{"formula": "H-terminated Si(100)-(2×1) with one H per dimer atom", "case": "reaction Si-H* + TaF5 → Si-TaF4* + HF (ligand exchange on a hydrogen-ended surface), in-plane supercell area of 1.18 nm²", "xc": "transition-state theory on RPBE//r²SCAN+rVV10", "remark": "not checked against measurements", "lg(r/s⁻¹) per vacant site for reaction from the gas phase at 100 °C and 1 Torr": -25.2, "lg(r/s⁻¹) per vacant site for reaction from the gas phase at 200 °C and 1 Torr": -19.5, "lg(r/s⁻¹) per vacant site for reaction from the gas phase at 300 °C and 1 Torr": -15.8, "lg(r/s⁻¹) per vacant site for reaction from the gas phase at 400 °C and 1 Torr": -13.2}
{"formula": "α-cristobalite SiO2(101) with 4.9 single silanols per nm²", "case": "reaction O-Si(NCO)3* + H2O → O-Si(NCO)2(OH)* + HNCO (co-reactant's ligand exchange; following O-H* + Si(NCO)4 → O-Si(NCO)3* + HNCO; the grafted Si is bonded to one O of the surface), 1.63 nm² cell", "xc": "transition-state theory on rev-vdW-DF2//r²SCAN+rVV10", "remark": "r2SCAN+rVV10 missed its lab check on barriers", "lg(r/s⁻¹) per vacant site for reaction from the gas phase at 100 °C and 1 Torr": -2.4, "lg(r/s⁻¹) per vacant site for reaction from the gas phase at 200 °C and 1 Torr": -1.9, "lg(r/s⁻¹) per vacant site for reaction from the gas phase at 300 °C and 1 Torr": -1.5, "lg(r/s⁻¹) per vacant site for reaction from the gas phase at 400 °C and 1 Torr": -1.2, "log10 surface reaction rate constant (s⁻¹, from the adsorbed state, 100 °C)": -0.2, "log10 surface reaction rate constant (s⁻¹, from the adsorbed state, 200 °C)": 2.1}
{"formula": "H-terminated Ge(100)-(2×1) (one H per dimer atom)", "case": "etch step (*Ge)2Ge(OH)2 + HF(g) → (*Ge)GeF(OH)2 + *GeH (HF breaking the Ge-Ge back bond; once the site has reacted with 1 H2O), simulation cell of 1.28 nm²", "xc": "transition-state theory on HSE06-D3(BJ)//r²SCAN+rVV10", "remark": "r2SCAN+rVV10 missed its lab check on barriers", "log10 of the rate of passage through the TS in s⁻¹ per free site from the gas-phase reactant at 1 Torr and 25 °C": -21.6, "log10 of the rate of passage through the TS in s⁻¹ per free site from the gas-phase reactant at 1 Torr and 250 °C": -11.2, "log10 of the rate of passage through the TS in s⁻¹ per free site from the gas-phase reactant at 1 Torr and 600 °C": -5.5, "log10 of the elementary-step rate constant in s⁻¹ from the adsorbed state at T = 25 °C": -19.3, "log10 of the elementary-step rate constant in s⁻¹ from the adsorbed state at T = 250 °C": -5.3, "log10 of the elementary-step rate constant in s⁻¹ from the adsorbed state at T = 600 °C": 2.2}
{"formula": "hydroxyl-terminated hexagonal La₂O₃(0001) with a surface OH density of 10.0 nm⁻²", "case": "reaction O-AlMe2* + H2O → O-AlMe(OH)* + CH4 (co-reactant's ligand exchange; following O-H* + AlMe3 → O-AlMe2* + CH4; the grafted Al is bonded to one O and one OH of the surface), A = 1.20 nm² per surface cell", "xc": "transition-state theory on ωB97M-V//r²SCAN+rVV10", "remark": "r2SCAN+rVV10 missed its lab check on barriers; a higher saddle may lie on the way; the barrier may be largely the molecule's release from another site", "log rate (base 10, s⁻¹ per free site) with the gas at 1 Torr as the initial state, at 200 °C": -0.5, "log rate (base 10, s⁻¹ per free site) with the gas at 1 Torr as the initial state, at 300 °C": -0.1, "log rate (base 10, s⁻¹ per free site) with the gas at 1 Torr as the initial state, at 400 °C": 0.2, "log10 k_ads→TS (k in s⁻¹) at 100 °C": -2.0, "log10 k_ads→TS (k in s⁻¹) at 200 °C": 1.1, "log10 k_ads→TS (k in s⁻¹) at 300 °C": 3.2}
{"formula": "a-HfO₂ (6.7 OH/nm²)", "case": "reaction O-AlCl2* + H2O → O-AlCl(OH)* + HCl (co-reactant's ligand exchange; following O-H* + AlCl3 → O-AlCl2* + HCl; the grafted Al is bonded to one O and one OH of the surface), in-plane supercell area of 1.19 nm²", "xc": "transition-state theory on RPBE//r²SCAN+rVV10", "remark": "r2SCAN+rVV10 missed its lab check on barriers; a lower path may exist; one patch of a glass that a learned potential made; the barrier may be largely the molecule's release from another site", "lg(r/s⁻¹) per vacant site for reaction from the gas phase at 100 °C and 1 Torr": -6.1, "lg(r/s⁻¹) per vacant site for reaction from the gas phase at 200 °C and 1 Torr": -4.3, "lg(r/s⁻¹) per vacant site for reaction from the gas phase at 300 °C and 1 Torr": -3.2, "lg(r/s⁻¹) per vacant site for reaction from the gas phase at 400 °C and 1 Torr": -2.3}
{"formula": "clean AlN(11-20)", "case": "reaction GaCl3(g) → GaCl2* + Cl* (dissociative adsorption; GaCl2 goes to the Al atom and Cl to the N atom) at two bonded surface atoms (bare Al and bare N), 1.07 nm² cell", "xc": "transition-state theory on HSE06-D3(BJ)//r²SCAN+rVV10", "remark": "r2SCAN+rVV10 missed its lab check on barriers", "lg(r/s⁻¹) per vacant site for reaction from the gas phase at 1350 °C and 1 Torr": 3.1, "lg(r/s⁻¹) per vacant site for reaction from the gas phase at 1600 °C and 1 Torr": 3.0, "log10 surface reaction rate constant (s⁻¹, from the adsorbed state, 1100 °C)": 2.1, "log10 surface reaction rate constant (s⁻¹, from the adsorbed state, 1350 °C)": 3.9, "log10 surface reaction rate constant (s⁻¹, from the adsorbed state, 1600 °C)": 5.2}
{"formula": "bare GaAs(110)", "case": "reaction NH3 → NH2* + H* (dissociative adsorption), 1.35 nm² cell", "xc": "transition-state theory on HSE06-D3(BJ)//r²SCAN+rVV10", "remark": "r2SCAN+rVV10 missed its lab check on barriers", "log rate (base 10, s⁻¹ per free site) with the gas at 1 Torr as the initial state, at 400 °C": -2.9, "log10 k_ads→TS (k in s⁻¹) at 100 °C": -13.6, "log10 k_ads→TS (k in s⁻¹) at 200 °C": -7.9, "log10 k_ads→TS (k in s⁻¹) at 300 °C": -4.2, "log10 k_ads→TS (k in s⁻¹) at 400 °C": -1.6}
{"formula": "β-Si3N4(0001) with 6.0 NH2 and 6.0 NH per nm²", "case": "reaction N-H* + AlHMe2 → N-AlMe2* + H2 (first ligand exchange), 1.50 nm² cell", "xc": "transition-state theory on rev-vdW-DF2//r²SCAN+rVV10", "remark": "r2SCAN+rVV10 missed its lab check on barriers", "lg(r/s⁻¹) per vacant site for reaction from the gas phase at 300 °C and 1 Torr": 2.8, "lg(r/s⁻¹) per vacant site for reaction from the gas phase at 400 °C and 1 Torr": 2.3, "log10 surface reaction rate constant (s⁻¹, from the adsorbed state, 100 °C)": -0.8, "log10 surface reaction rate constant (s⁻¹, from the adsorbed state, 200 °C)": 2.1, "log10 surface reaction rate constant (s⁻¹, from the adsorbed state, 300 °C)": 4.0, "log10 surface reaction rate constant (s⁻¹, from the adsorbed state, 400 °C)": 5.3}
{"formula": "F-terminated m-ZrO₂(-111) (18.0 F nm⁻²)", "case": "ligand transfer F* + BCl3 → Cl* + BFCl2, which hands Cl to a top Zr atom (originally bonded to 5 F and 3 O; already with 1 Cl in place of as many F), surface area of 1.33 nm² per cell", "xc": "transition-state theory on RPBE//r²SCAN+rVV10", "remark": "r2SCAN+rVV10 missed its lab check on barriers; a lower path may exist; a surface atom is also pulled from its site; the starting surface has a lower form; the surface is metastable, as it has a lower form", "lg(r/s⁻¹) per free surface site at 150 °C, starting from the gas at a pressure of 1 Torr": -8.8, "lg(r/s⁻¹) per free surface site at 250 °C, starting from the gas at a pressure of 1 Torr": -7.0, "lg(r/s⁻¹) per free surface site at 350 °C, starting from the gas at a pressure of 1 Torr": -5.7}
{"formula": "fluorinated anatase TiO₂(001) with 4.7 terminal F per nm²", "case": "etch step HCl(g) → Cl (on 1 Ti) + H (on 1 O), with the surface's Ti-F formed (HCl splitting its H-Cl bond, starting over Ti and O), surface area of 1.28 nm² per cell", "xc": "transition-state theory on RPBE//r²SCAN+rVV10", "remark": "not checked against measurements", "lg(r/s⁻¹) per free surface site at 25 °C, starting from the gas at a pressure of 1 Torr": -7.5, "lg(r/s⁻¹) per free surface site at 250 °C, starting from the gas at a pressure of 1 Torr": -3.0, "lg(r/s⁻¹) per free surface site at 600 °C, starting from the gas at a pressure of 1 Torr": -0.4}